{"formula": "Mo(110), with half a layer of O in threefold hollows (2×1)", "case": "surface O atom (bonded to 3 Mo, and to Si of the adsorbate; 0.3 Å above the adsorbate-free surface's top heavy atom) beside reacted SiH2Cl2 (split into ClH2Si (on O) and Cl (on Mo)), coverage 0.89 per nm²", "xc": "r2SCAN+rVV10", "remark": "other products may be lower", "min. O-Mo bond distance [Å]": 2.14, "max. O-Mo bond distance [Å]": 2.25, "O–Si bond length to the adsorbate [Å]": 1.66}